Simulation summary

CCSD(T)//PBE0-D3(BJ) run on gas-phase reaction GaBr3(AsH3) → GaBr3 + AsH3 finished: bond dissociation enthalpy at 298 K = 46.5 kJ/mol
PBE0-D3(BJ) run on gas-phase reaction WO2F2 → WO2F + F finished: bond dissociation enthalpy at 298 K = 572.8 kJ/mol, reaction entropy at 298 K and 1 bar = 154 J/(mol K)
ωB97M-V//PBE0-D3(BJ) run on gas-phase reaction NiCp(allyl) → Ni(allyl) + Cp (remark: not checked against measurements; unsure, as CCSD(T) disagrees) finished: bond dissociation enthalpy at 298 K = 368.1 kJ/mol, Δ_rG (298 K, 1 bar) = 307 kJ/mol, Δ_rG (500 K, 1 bar) = 265 kJ/mol, Δ_rG (700 K, 1 bar) = 223 kJ/mol
r²SCAN-D4//PBE0-D3(BJ) run on the gas-phase reaction ZrCpCl3 → ZrCpCl2 + Cl (remark: not checked against measurements) finished: bond dissociation enthalpy at 298 K = 462.3 kJ/mol
ωB97M(2)//PBE0-D3(BJ) run on gas-phase reaction MoO2Br2 → MoOBr2 + O (remark: not checked against measurements) finished: bond dissociation enthalpy at 298 K = 607.1 kJ/mol
r²SCAN-D4//PBE0-D3(BJ) run on gas-phase reaction AlH2(iPr) → AlH2 + iPr (remark: not checked against measurements) finished: bond dissociation enthalpy at 298 K = 265.5 kJ/mol
r²SCAN-D4//PBE0-D3(BJ) run on gas-phase reaction AuMe3(PMe3) → AuMe3 + PMe3 (remark: this method missed its lab check) finished: bond dissociation enthalpy at 298 K = 178.9 kJ/mol
PBE0-D3(BJ) run on the gas-phase reaction TaO(OiPr)3 → TaO(OiPr)2 + OiPr (remark: not checked against measurements) finished: bond dissociation enthalpy at 298 K = 474.8 kJ/mol, reaction entropy at 298 K and 1 bar = 216 J/(mol K)
r²SCAN-D4//PBE0-D3(BJ) run on the gas-phase reaction MoO2(iPr-amd)2 → MoO2(iPr-amd) + iPr-amd, iPr-amd: N,N'-diisopropylacetamidinato (remark: not checked against measurements) finished: bond dissociation enthalpy at 298 K = 278.0 kJ/mol
PBE0-D3(BJ) run on gas-phase reaction SeH(NMe2) → SeH + NMe2 (remark: not checked against measurements) finished: bond dissociation enthalpy at 298 K = 195.1 kJ/mol, reaction entropy at 298 K and 1 bar = 165 J/(mol K)
r²SCAN-D4//PBE0-D3(BJ) run on gas-phase reaction Mg(iPr-fmd)2 → Mg(iPr-fmd) + iPr-fmd, iPr-fmd: N,N'-diisopropylformamidinato (remark: not checked against measurements) finished: bond dissociation enthalpy at 298 K = 420.4 kJ/mol
CCSD(T)//PBE0-D3(BJ) run on the gas-phase reaction TiI3 → TiI2 + I finished: bond dissociation enthalpy at 298 K = 288.6 kJ/mol
PBE0-D3(BJ) run on gas-phase reaction Mg(thd)2 → Mg(thd) + thd, thd: 2,2,6,6-tetramethyl-3,5-heptanedionato (remark: not checked against measurements) finished: bond dissociation enthalpy at 298 K = 519.1 kJ/mol, reaction entropy at 298 K and 1 bar = 236 J/(mol K)
CCSD(T)//PBE0-D3(BJ) run on gas-phase reaction Si(CH2SiMe3)F3 → SiF3 + CH2SiMe3 finished: bond dissociation enthalpy at 298 K = 429.5 kJ/mol
PBE0-D3(BJ) run on the gas-phase reaction NbF4Cl → NbF4 + Cl (remark: not checked against measurements) finished: bond dissociation enthalpy at 298 K = 351.9 kJ/mol, reaction entropy at 298 K and 1 bar = 138 J/(mol K)
ωB97M-V//PBE0-D3(BJ) run on gas-phase reaction Al(NMe2)2(OH) → Al(NMe2)(OH) + NMe2 (remark: not checked against measurements) finished: bond dissociation enthalpy at 298 K = 386.5 kJ/mol, Δ_rG (298 K, 1 bar) = 331 kJ/mol, Δ_rG (500 K, 1 bar) = 292 kJ/mol, Δ_rG (700 K, 1 bar) = 254 kJ/mol
r²SCAN-D4//PBE0-D3(BJ) run on gas-phase reaction SiMe3(OAc) → SiMe3 + OAc (remark: not checked against measurements) finished: bond dissociation enthalpy at 298 K = 465.7 kJ/mol
r²SCAN-D4//PBE0-D3(BJ) run on gas-phase reaction MnCp(vtms)(CO)2 → MnCp(CO)2 + SiMe3(vinyl), vtms: vinyltrimethylsilane (remark: this method missed its lab check; a ground state's spin is unsure) finished: bond dissociation enthalpy at 298 K = 147.2 kJ/mol
CCSD(T)//PBE0-D3(BJ) run on the gas-phase reaction Si(OMe)3(OSiH3) → Si(OMe)3 + OSiH3 (remark: not checked against measurements) finished: bond dissociation enthalpy at 298 K = 603.9 kJ/mol
ωB97M(2)//PBE0-D3(BJ) run on the gas-phase reaction TiCl4(PMe3) → TiCl4 + PMe3 (remark: not checked against measurements) finished: bond dissociation enthalpy at 298 K = 79.9 kJ/mol
r²SCAN-D4//PBE0-D3(BJ) run on the gas-phase reaction Ti(NMe2)(OH)3 → Ti(OH)3 + NMe2 (remark: not checked against measurements) finished: bond dissociation enthalpy at 298 K = 298.6 kJ/mol
PBE0-D3(BJ) run on gas-phase reaction Se(OSiMe3)2 → Se(OSiMe3) + OSiMe3 (remark: not checked against measurements) finished: bond dissociation enthalpy at 298 K = 286.8 kJ/mol, reaction entropy at 298 K and 1 bar = 197 J/(mol K)
r²SCAN-D4//PBE0-D3(BJ) run on gas-phase reaction AlCpMe2 → AlCpMe + Me (remark: not checked against measurements) finished: bond dissociation enthalpy at 298 K = 296.7 kJ/mol
PBE0-D3(BJ) run on gas-phase reaction V(O)Me3 → V(O)Me2 + Me finished: bond dissociation enthalpy at 298 K = 230.1 kJ/mol, reaction entropy at 298 K and 1 bar = 160 J/(mol K)
r²SCAN-D4//PBE0-D3(BJ) run on gas-phase reaction Al(OH)3 → Al(OH)2 + OH (remark: not checked against measurements) finished: bond dissociation enthalpy at 298 K = 516.2 kJ/mol
PBE0-D3(BJ) run on gas-phase reaction BiMe2(OSiMe3) → BiMe2 + OSiMe3 (remark: not checked against measurements) finished: bond dissociation enthalpy at 298 K = 310.0 kJ/mol, reaction entropy at 298 K and 1 bar = 174 J/(mol K)
ωB97M(2)//PBE0-D3(BJ) run on gas-phase reaction YCl2(OSiMe3) → YCl2 + OSiMe3 (remark: not checked against measurements) finished: bond dissociation enthalpy at 298 K = 560.8 kJ/mol
ωB97M-V//PBE0-D3(BJ) run on gas-phase reaction Hf(OH)2 → Hf(OH) + OH (remark: not checked against measurements; spin-orbit coupling is treated only roughly) finished: bond dissociation enthalpy at 298 K = 552.2 kJ/mol, Δ_rG (298 K, 1 bar) = 509 kJ/mol, Δ_rG (500 K, 1 bar) = 479 kJ/mol, Δ_rG (700 K, 1 bar) = 450 kJ/mol
ωB97M(2)//PBE0-D3(BJ) run on gas-phase reaction TaF5(NH2Me) → TaF5 + MeNH2 (remark: not checked against measurements) finished: bond dissociation enthalpy at 298 K = 146.9 kJ/mol
CCSD(T)//PBE0-D3(BJ) run on gas-phase reaction ZnCl2(NH2Me) → ZnCl2 + MeNH2 (remark: not checked against measurements) finished: bond dissociation enthalpy at 298 K = 101.9 kJ/mol
ωB97M-V//PBE0-D3(BJ) run on gas-phase reaction Ge(NMe2)3(OiPr) → Ge(NMe2)2(OiPr) + NMe2 (remark: not checked against measurements) finished: bond dissociation enthalpy at 298 K = 311.1 kJ/mol, Δ_rG (298 K, 1 bar) = 248 kJ/mol, Δ_rG (500 K, 1 bar) = 206 kJ/mol, Δ_rG (700 K, 1 bar) = 164 kJ/mol
PBE0-D3(BJ) run on gas-phase reaction Sc(OiPr)3 → Sc(OiPr)2 + OiPr (remark: not checked against measurements) finished: bond dissociation enthalpy at 298 K = 457.6 kJ/mol, reaction entropy at 298 K and 1 bar = 163 J/(mol K)